Simulation summary

Crystal & Space group & Theory & Remark & Result \\
\hline
rhombohedral AlF3(10-14)/orthorhombic ScAlO3(100) & - & r2SCAN+rVV10 & - & work of separation 2.82 J/m²; shortest distance across 1.79 Å; interface dipole 2.85 eV \\
trigonal BeF2(10-11)/tetragonal LaOF(100) & - & r2SCAN+rVV10 & - & work of separation 0.892 J/m²; shortest distance across 1.52 Å; interface dipole 1.64 eV \\
rock-salt LiI(100)/tetragonal NaMgAs(001) & - & r2SCAN+rVV10 & - & work of separation 0.383 J/m²; shortest distance across 2.93 Å; interface dipole 1.32 eV \\
trigonal BeF2(10-11)/cubic RbCaF3(110), fit 3 & - & r2SCAN+rVV10 & - & work of separation 1.63 J/m²; shortest distance across 1.52 Å; interface dipole 1.57 eV \\
Fm-3m Ag(100) on Fm-3m LiF(100) & - & r2SCAN+rVV10 with HSE06 band edges & this method failed a lab check: a barrier's change between two metals on one substrate & electron barrier 5.67 eV; hole barrier 6.18 eV \\
cubic BaF2(110) on orthorhombic MgB7(011) & - & r2SCAN+rVV10 with HSE06 band edges & - & valence offset (film less substrate) -4.02 eV; conduction offset (film less substrate) 2.66 eV \\
film of hexagonal V2AlC(0001) on hexagonal Si3N4(10-10), fit 2 & - & r2SCAN+rVV10 with HSE06 band edges & this method failed a lab check: a barrier's change between two metals on one substrate & electron barrier 3.09 eV; hole barrier 2.70 eV \\
cubic NaF(100)/cubic SrTiO3(100) & - & r2SCAN+rVV10 & - & work of separation 0.680 J/m²; shortest distance across 2.12 Å; interface dipole -1.24 eV \\
bcc Na(100)/rock-salt MgO(100) & - & r2SCAN+rVV10 & - & shortest distance across 2.56 Å; interface dipole 0.813 eV \\
Ca–CdZnTe2(001) interface & - & r2SCAN with HSE06 band edges & this method failed a lab check: a barrier's change between two contacts on one III–V crystal; this method failed a lab check: a barrier's change between two nitrides or other such compounds on Si or Ge & electron barrier -0.0908 eV; hole barrier 1.57 eV \\
chalcopyrite CuAlTe2(001) on tetragonal AgGaS2(101) & - & r2SCAN+rVV10 with HSE06 band edges & - & valence offset (film less substrate) 0.999 eV; conduction offset (film less substrate) 0.839 eV \\
zinc-blende ZnTe(110)/trigonal SrMg2Bi2(0001) & - & r2SCAN+rVV10 & - & work of separation 0.474 J/m²; shortest distance across 2.75 Å; interface dipole 0.844 eV \\
BaSi–Si(111) interface & - & r2SCAN with HSE06 band edges & - & electron barrier 0.545 eV; hole barrier 0.574 eV \\
HfSb–a-HfO2 interface & - & r2SCAN & a learned potential made the glass & work function of the parted electrode 4.00 eV; unrelaxed work of separation 1.35 J/m² \\
rhombohedral Al2O3(0001) on trigonal La2O2S(0001) & - & r2SCAN+rVV10 with HSE06 band edges & - & valence offset (film less substrate) -1.07 eV; conduction offset (film less substrate) 3.05 eV \\
CoNi3Si8 & P4/mmm & r2SCAN & - & energy of formation -0.4 eV per atom \\
rhombohedral Al2O3(01-12)/cubic BeS(110) & - & r2SCAN+rVV10 & - & work of separation 1.29 J/m²; shortest distance across 1.65 Å; interface dipole -1.83 eV \\
monolayer MoSSe (S side down) on NbS2 & - & r2SCAN+rVV10 & - & unrelaxed work of separation 0.324 J/m²; spacing 3.19 Å; work function of the contact 6.30 eV; change of vacuum level on adding the sheet -1.10 eV \\
hexagonal BN(0001)/orthorhombic PdP2O6(210) & - & r2SCAN+rVV10 & - & work of separation 0.219 J/m²; shortest distance across 2.61 Å; interface dipole -1.16 eV \\
tetragonal Zr2Si(101)/fluorite CaF2(110) & - & r2SCAN+rVV10 & - & shortest distance across 2.16 Å; interface dipole 1.84 eV \\
orthorhombic MoO3(100) on orthorhombic Sr2Ta2O7(010) & - & r2SCAN+rVV10 with HSE06 band edges & - & valence offset (film less substrate) -2.23 eV; conduction offset (film less substrate) -3.38 eV \\
Fm-3m Mg2Si(110) on P6222 CrSi2(10-10), fit 2 & - & r2SCAN+rVV10 & - & shortest distance across 2.38 Å \\
I4/mmm Gd2BiO2(001) on Fm-3m BaO(100), fit 2 & - & r2SCAN+rVV10 & this method failed a lab check: work of separation & work of separation 0.590 J/m² \\
hcp Er(10-10)/rhombohedral CdCl2(0001), fit 2 & - & r2SCAN+rVV10 & this method failed a lab check: work of separation & work of separation 1.88 J/m² \\
CaGe0.25Sn0.75O3–PbTiO3 heterointerface, (001) orientation, at the in-plane lattice constant of CaTiO3 & - & a dielectric-dependent hybrid + spin-orbit coupling & - & hole barrier from the first layer into the second -2.12 eV; calculated first layer's gap 5.07 eV; calculated second layer's gap 2.16 eV \\
P63mc AlN(10-10) on R-3c InF3(10-14) & - & r2SCAN+rVV10 with HSE06 band edges & - & valence offset (film less substrate) 2.28 eV; conduction offset (film less substrate) 1.48 eV \\
cubic SrTe(100) on cubic Mg2Sn(110) & - & r2SCAN+rVV10 with HSE06 band edges & - & valence offset (film less substrate) -2.00 eV; conduction offset (film less substrate) 0.160 eV \\
DyNi4Si & Cmmm & r2SCAN & - & volume 13 Å³ per atom \\
trigonal MgCl2(0001) on antifluorite Li2O(111) & - & r2SCAN+rVV10 with HSE06 band edges & - & valence offset (film less substrate) -4.15 eV; conduction offset (film less substrate) -3.82 eV \\
orthorhombic SrCO3(101) on cubic BaS(100) & - & r2SCAN+rVV10 with HSE06 band edges & - & valence offset (film less substrate) -2.27 eV; conduction offset (film less substrate) 1.07 eV \\
CaErIr2 & P4/mmm & r2SCAN & - & density 12.71 g/cm³; energy above competing phases 134 meV/atom; states at Fermi level 0.41 per eV per atom \\
C49 ZrSi2(010)/orthorhombic AlGaN2(010) [wurtzite (10-10)], fit 2 & - & r2SCAN+rVV10 & this method failed a lab check: work of separation & work of separation 2.62 J/m² \\